Formula; Symmetry; Method; Refractive index in the long-wavelength limit; Electronic contribution to the dielectric constant; Refractive index at a wavelength of 589 nm; Zero-frequency electronic birefringence Δn(0); Birefringence (λ = 589 nm); Direct absorption edge (α = 1 μm⁻¹) [eV]
FeLiO6Sm2; R-3, No. 148; r2SCAN+U shifted to the HSE06 gap; 2.50; 6.23; 2.74; 0.027; 0.018; 2.80